DFT results

[r2SCAN] Pt3In7 [Im-3m], XPS In 3d signal, reference: indium, in space group 139: binding energy from the Fermi level = 443.85 eV, binding energy shift = -0.05 eV, initial state part of the shift = -0.13 eV, screening part of the shift = 0.08 eV